Computed values

Mg4Ag3In (P4/mmm, no. 123), substitutional Ga impurity at the In site (GaIn), 1 in 4 by PET-OMAD-S (machine-learned potential) → ΔE_sub -0.09 eV
IrPtCuAl (F-43m), Pd substituting for Pt, 1 in 8 by PBEsol → ΔE_sub 0.10 eV
Fe4Pd5 (I4/mmm) by EAM (force field) → bulk modulus B_0 180 GPa
Mg2Si (Fm-3m), (111) surface, 14.6 Å film by PBEsol → ionization potential (IP) 3.33 eV
CoTeBr (Pmmn, no. 59), neutral Te-on-Co antisite defect (TeCo), 24-atom cell, from the pure elements by r2SCAN+rVV10 (remark: doubtful) → formation enthalpy 1.38 eV
ordered In0.5Al0.5Sb (R3m, no. 160), substitutional Ge impurity at the In site (GeIn), under -1% of biaxial strain in the (0001) plane ({111} on the underlying cubic axes), 1 in 7 by PBEsol (remark: doubtful) → ΔE_sub 0.60 eV
MgZn2S3 (I-4m2, no. 119), neutral native S interstitial (S_i), 30-atom cell, from the pure elements by MACE-MPA-0 (machine-learned potential) → formation enthalpy 1.38 eV
(100) MgZr3N4 surface (I4/mmm, no. 139), 9.0 Å film by PBEsol → E_surf 1.46 J m⁻²
Ta2O5 (Pmmn, no. 59), substitutional Cr impurity at the Ta site (CrTa), 12.5% Cr by HSE06 → theoretical width of the largest electronic gap close to E_F 2.301 eV, theoretical energy of the lowest unoccupied state relative to the highest occupied state 2.301 eV, total spin magnetic moment of the cell 1 μ_B [experimental value: undoped Ta2O5 (phase not stated): band gap = 4.0 eV (approximate)]
Ba2RuAlO6 (Fm-3m), neutral O vacancy, 30-atom cell, from the pure elements by r2SCAN (remark: not the ground state; doubtful: two programs disagree under PBEsol) → formation enthalpy 3.75 eV
(100) CoPt2Cu surface (I4/mmm, no. 139), 3.8 Å film by PBEsol → theoretical E_gap 0.00 eV
ZrTi2TaGe2 (P4mm, no. 99) by HSE06 → density of states N(E) averaged over approximately E_F ± 0.4 eV 0.543 states/eV per atom
(11-20) In4AlN2As3 surface (R3m, no. 160), 3.9 Å film by r2SCAN → ionization potential (IP) 5.34 eV
Mg2La2Sb2O (I4/mmm, no. 139) by PBEsol → average volume per atom 22.8 Å³ per atom
cubic ZrV2O7 (Pa-3, no. 205), substitutional Ir impurity at the Zr site (Ir_Zr), 1 in 4 by r2SCAN → lattice parameter a 8.822 Å, average bond length at the dopant site (6 nearest neighbors) 1.942 Å, relative variation of the volume per atom -3.067 %
Sn4S5SeTe2 (Pm), Br substituting for S (site 5 of 5), 1 in 10 by r2SCAN+SOC (remark: doubtful: it includes the strain energy of another functional's geometry) → ΔE_sub -0.25 eV
SrSn2Ge2, (11-20)-oriented slab, about 10 Å thick (on the ordered crystal's own axes) by LDA → density of states N(E) averaged over approximately E_F ± 0.2 eV 0.532 states/eV per atom
Fe2Co3Pt3 (Pmmm), Al substituting for Fe, 1 in 8 by r2SCAN → density of states N(E) averaged over approximately E_F ± 0.4 eV 0.602 states/eV per atom, spin polarization near the Fermi level -57.43 %, total spin magnetic moment of the cell 48.96 μ_B, maximum local spin moment 3.309 μ_B
Tl2ZnSiTe4 (I-42m, no. 121) by PET-OMat-S (machine-learned potential) → enthalpy of formation -0.30 eV atom⁻¹
CdHg3Te4 (Amm2) by MS-PBEl → CdTe–HgTe mixing energy (P42/mnm endmembers as reference) 4.004 meV/atom
VNi (Cmmm, no. 65) by PBEsol → density of states N(E) averaged over approximately E_F ± 0.4 eV 0.955 states/eV per atom
AgZnGa (I4mm, no. 107) by HISS → density of states N(E) averaged over approximately E_F ± 0.4 eV 0.202 states/eV per atom
Rb2KMnF6 (I4/m, no. 87) by r2SCAN+rVV10 → theoretical width of the largest electronic gap close to E_F 1.657 eV, theoretical energy of the lowest unoccupied state relative to the highest occupied state 1.303 eV
NbCuAl (I4mm, no. 107) by PBEsol → min. optical phonon freq. at Γ (imag. as negative) 167.2 cm^-1
(11-20) Ba2MgAu surface (R3m, no. 160), 19.0 Å film by r2SCAN → average nearest-neighbor distance ⟨d_NN⟩ 3.073 Å, film thickness measured between the outermost atomic centers 17.21 Å, minimum distance between any two atoms 2.648 Å
(10-10) MgSn5 surface (P-62m, no. 189), 9.8 Å film by BEEF-vdW (remark: doubtful: it includes the strain energy of another functional's geometry) → E_surf 0.38 J m⁻²
In3Te (R-3m, no. 166) by r2SCAN → lattice parameter a 4.181 Å, unit-cell edge length c 23.39 Å, mass density 6.639 g/cm3, average nearest-neighbor distance ⟨d_NN⟩ 3.097 Å, minimum distance between any two atoms 3.091 Å
(100) KAg2VO4 surface (I-42m, no. 121), 8.7 Å film by LDA → conduction band minimum below the vacuum level 4.63 eV
ScNiZnAl (Imm2, no. 44) by optB88-vdW → density of states N(E) averaged over approximately E_F ± 0.4 eV 0.471 states/eV per atom
ScPtAl (Pnma, no. 62), neutral Sc-on-Pt antisite defect (ScPt), 24-atom cell by AM05 → density of states N(E) averaged over approximately E_F ± 0.4 eV 0.619 states/eV per atom
(101) BaIn2Te4 surface (P4/nbm, no. 125), 5.4 Å film by PBEsol → theoretical E_gap 1.53 eV
ordered MgGeP1.5Sb0.5 (C2, no. 5) by LDA (remark: doubtful: it includes the strain energy of another functional's geometry) → enthalpy of formation -0.21 eV atom⁻¹